{"compound": "PdNiSi", "space_group": "No. 216", "method": "DFT (r2SCAN)", "density of states within about 0.2 eV of the Fermi energy [states/eV per atom]": 0.547, "Fermi velocity averaged over the Fermi surface [10⁵ m/s]": 7.370}